{"compound": "Li-Mo-Os-Al compound LiMoOsAl", "space_group": "F-43m", "system": "Mo(Os)⁰ defect, 32-atom cell, chemical potentials of the pure elements", "method": "HSE", "remark": "doubtful: it includes the strain energy of another functional's geometry", "formation enthalpy [eV]": 2.18}